We ran PBE on In2Ga3AlN6 (space group P3m1) (biaxially strained by -1.6% in the (11-20) plane) and found that its harmonic mean of the directional hole effective masses is 0.441 m_0, its energy difference ΔE with respect to the unstrained lattice is 6.453 meV per atom and its mean in-plane normal stress in the tension-positive convention is -4.957 GPa. When an atomically thin sheet of CuCl is calculated with LDA (remark: doubtful), the harmonic mean of the directional hole effective masses is 2.113 m_0.